First-principles data

Within r²SCAN, IrZn4 (space group I4/m) is found to have a bulk elastic modulus of 140 GPa.
SrCo2(AsO4)2 (space group P-1, #2) was studied in r2SCAN+U, where its bulk elastic modulus equals 73 GPa.
BaPtSi3 (space group I4mm, #107) was studied in r²SCAN, where its bulk elastic modulus equals 96 GPa.
Ca3PdGe3 (space group C2/m, #12) was studied in r2SCAN+rVV10, where its bulk elastic modulus equals 65 GPa.
Ca2InN (space group P6_3/mmc, #194) was studied in r²SCAN, where its bulk elastic modulus equals 44 GPa.
NiUO4 (space group Imma) was studied in r2SCAN+U, where its bulk elastic modulus equals 122 GPa.
Within r²SCAN, Hf3Ni4Ge4 (space group Immm, #71) is found to have a bulk elastic modulus of 173 GPa.
β-sodium aluminate was studied in r²SCAN, where its bulk elastic modulus equals 88 GPa.
Within r2SCAN+rVV10, LaLuO2 (space group R-3m, #166) is found to have a bulk elastic modulus of 137 GPa.
Within r²SCAN, Ni3Zn (space group P6_3/mmc, #194) is found to have a bulk elastic modulus of 191 GPa.
Within r²SCAN, Fe3Pd13 (space group Im-3m, #229) is found to have a bulk elastic modulus of 186 GPa.
PbPtTe (space group P213) was studied in r2SCAN+rVV10, where its bulk elastic modulus equals 97 GPa.
Within r2SCAN+rVV10, Y4TeS2 (space group R-3m, #166) is found to have a bulk elastic modulus of 74 GPa.
ordered Mg0.8Cd0.2Se (space group I-4, #82) was studied in r2SCAN+rVV10, where its bulk elastic modulus equals 51 GPa.
ZnMn2Te4 (space group Fd-3m, #227) was studied in r²SCAN, where its bulk elastic modulus equals 51 GPa.
ScTi2Ir2 (space group I4/mmm) was studied in r²SCAN, where its bulk elastic modulus equals 161 GPa.
Within r²SCAN, Pd8InSb2 (space group C2/m, #12) is found to have a bulk elastic modulus of 140 GPa.
γ-Bi2MoO6 was studied in r²SCAN, where its bulk elastic modulus equals 46 GPa.
Within r²SCAN, LiCo2Ga (space group I4/mmm) is found to have a bulk elastic modulus of 122 GPa.
GeSiO4 (space group P3121) was studied in r²SCAN, where its bulk elastic modulus equals 43 GPa.
Within r²SCAN, ScAg3Zn8 (space group P3m1) is found to have a bulk elastic modulus of 97 GPa.
Within r²SCAN, ordered Hf0.25Zr0.75N (space group P-3m1, #164) is found to have a bulk elastic modulus of 260 GPa.
Within r2SCAN+U, ScMoO4 (space group P2/c, #13) is found to have a bulk elastic modulus of 119 GPa.
Cd2Mn3O8 (space group C2/m, #12) was studied in r2SCAN+U, where its bulk elastic modulus equals 157 GPa.